crystal  symmetry  case  functional  remark  result
triclinic CuScW2O8 (010) surface  P-1  terminated by half a layer of Cu, with O beneath, from the bulk band edges  HSE06  -  electron affinity χ 4.28 eV
tetragonal BeGeP2  I-42d  missing beryllium atom, growth conditions most conducive to defect formation  r2SCAN with HSE06 band edges  further charges may be stable  E_form (EF at midgap) 2.13 eV
A15 Mo3Ga  -  neutral missing gallium atom, at the Ga-rich extreme  r²SCAN  -  formation energy 3.61 eV
CuAu-I ordered In0.5Ga0.5As  P-4m2  zinc–sulfur defect pair (Zn_Ga–S_As), ordered alloy phase  HSE06  -  pairing energy (S_As^{+} + Zn_Ga^{-} → (S_As–Zn_Ga)^{0}, isolated defects minus complex) 0.53 eV
rhombohedral STO  R-3c  nitrogen substitutional on oxygen  r2SCAN with HSE06 band edges  further charges may be stable; By its imaginary polar vibration the perfect crystal would distort at 0 K, and these numbers are for the undistorted form  number of unpaired electrons (q = +3) 2; number of unpaired electrons (q = +2) 1; number of unpaired electrons (q = -1) 0.00
hexagonal zirconium disulfide  P6_3mc  scandium substitutional on zirconium, growth conditions most conducive to defect formation  r2SCAN+rVV10 with HSE06 band edges  further charges may be stable  E_form (EF at midgap) 0.58 eV
beta-silicon nitride  P6_3/m  magnesium–carbon defect pair (Mg_Si–C_N)  HSE06  C_N–Mg_Si can rearrange into a lower defect  net spin magnetic moment ms at defect charge +2 1 μ_B; net spin magnetic moment ms at defect charge +1 0 μ_B; net spin magnetic moment ms at defect charge 0 1 μ_B; net spin magnetic moment ms at defect charge -1 0 μ_B; net spin magnetic moment ms at defect charge -2 1 μ_B; net spin magnetic moment ms at defect charge -3 0 μ_B
Mg2SnS4  Pnma  Sn on S's site, site 8d at 0.17 0.5 0.24  HSE06  -  E(+/0) - E_VBM 2.08 eV; donor ionization energy (+/0) 1.16 eV
FeIn(AsO4)2  I-4m2  (110) surface, ending in 2 O over InAs, from the bulk band edges  HSE06  -  IP 9.19 eV
hexagonal Ho2In (10-10) surface  P6_3/mmc  terminated by half a layer of Ho, with HoIn beneath  r²SCAN  -  work function Φ 3.22 eV
hexagonal zinc telluride  P6_3mc  native zinc interstitial, growth conditions most conducive to defect formation  r2SCAN+rVV10 with HSE06 band edges  -  defect formation energy of the +2 charge state for EF at the valence band edge 0.51 eV; defect formation energy of the +1 charge state for EF at the valence band edge 1.10 eV; defect formation energy of the 0 charge state for EF at the valence band edge 2.11 eV; defect formation energy of the -1 charge state for EF at the valence band edge 5.05 eV; defect formation energy of the -2 charge state for EF at the valence band edge 7.10 eV
tetragonal GdFe4Al8 (110) surface  I4/mmm  terminated by 2 Fe, with 2 Al beneath and, on the other side, terminated by 2 Al, with 2 Al and GdFe2 beneath  r²SCAN  -  surface energy averaged over both terminations 1.98 J/m^2; mean direction-averaged surface stress (tensile positive) 0.8 N/m